First-principles data

FePt5I12 (iron platinum iodide) in I-4m2, tetragonal, (100) surface / r²SCAN (remark: on (100), next to Pt) / DFT-r2SCAN reaction barrier for CH4 dissociation starting from the free molecule and clean surface: 0.64 eV / DFT-r2SCAN transition-state energy for bond cleavage in CH4: 0.64 eV / r2SCAN energy of CH4 fragments coadsorbed on neighboring sites: -0.04 eV